non-crystalline In–Ga–Zn oxide with [In]:[Ga]:[Zn] = 1:2:1, O atom (neighbours Ga at 1.87 Å (which has 4 O), Ga at 2.03 Å (6 O), Zn at 2.11 Å (4 O), In at 2.28 Å (4 O); 4.24 Å from the defect) at an O vacancy holding one H (charge 0; as H on metal; the missing O was bonded to 1 In and 2 Ga; nearest metals Ga at 1.9 Å, In at 2.6 Å, Ga at 2.7 Å, In at 3.0 Å and In at 3.6 Å); HSE06 on r2SCAN geometries (remark: a learned potential made the glass; this form is never the stable one in HSE06); s contribution to the local spin moment in the PAW sphere: 0.007 electrons; p-orbital spin population in the atom's PAW sphere: 0.063 electrons
amorphous ternary oxide containing indium and gallium in a mole ratio of 1 to 2, O atom (neighbours Ga at 1.96 Å (which has 4 O), Ga at 2.01 Å (5 O), In at 2.14 Å (6 O), In at 2.48 Å (6 O); 2.43 Å from the defect) at an O vacancy (charge +1; the missing O was bonded to 3 Ga; nearest metals Ga at 1.6 Å, Ga at 1.9 Å, Ga at 2.2 Å, In at 3.2 Å and Ga at 3.7 Å); DFT-r2SCAN (remark: a learned potential made the glass; this form is never the stable one in HSE06); s contribution to the local spin moment in the PAW sphere: 0.006 electrons; p-orbital spin population in the atom's PAW sphere: 0.038 electrons
amorphous ternary oxide containing indium and zinc in a mole ratio of 5 to 1, O atom (neighbours In at 2.15 Å (which has 6 O), In at 2.18 Å (5 O), In at 2.20 Å (4 O), In at 2.56 Å (6 O); 3.33 Å from the defect) at an O vacancy (charge +1; the missing O was bonded to 3 In; nearest metals In at 2.1 Å, In at 2.5 Å, In at 2.6 Å, In at 3.1 Å and In at 3.3 Å); HSE06 on r2SCAN geometries (remark: a learned potential made the glass; it may ionize in a larger cell; this form is never the stable one in HSE06); s contribution to the local spin moment in the PAW sphere: 0.009 electrons; p-orbital spin population in the atom's PAW sphere: 0.050 electrons
amorphous In-Ga-Zn oxide (In:Ga:Zn = 3:1:1), In atom (neighbours O at 2.04, 2.07, 2.12 and 2.14 Å; nearest metal In at 3.26 Å; 2.08 Å from the defect) with the most spin in its sphere at an O vacancy (charge +1; the missing O was bonded to 3 In; nearest metals In at 2.1 Å, In at 2.1 Å, In at 2.1 Å, Ga at 3.5 Å and In at 3.8 Å); HSE06 on r2SCAN geometries (remark: a learned potential made the glass; this form is never the stable one in HSE06); s contribution to the local spin moment in the PAW sphere: 0.045 electrons; p-orbital spin population in the atom's PAW sphere: 0.036 electrons; d-orbital spin population in the atom's PAW sphere: 0.013 electrons